{"compound": "Sc(N(CH3)2)3 adsorbed on Al/Sc-terminated Al3Sc(111) precovered with 3.4 N(CH3)2 per nm²", "system": "2.03 nm² cell", "method": "rev-vdW-DF2", "remark": "the layer rearranges into a higher form than its reference, and a lower one may exist; an adsorbed state may be short-lived", "shortest bond from adsorbate Sc to surface Al [Å]": 2.85, "shortest bond from adsorbate Sc to surface Sc [Å]": 3.49, "shortest bond from adsorbate N to surface Sc [Å]": 2.25, "Sc-C bond length within the adsorbate [Å]": 2.72, "longest Sc-N bond length within the adsorbate [Å]": 2.27, "longest C-N bond length within the adsorbate [Å]": 1.47}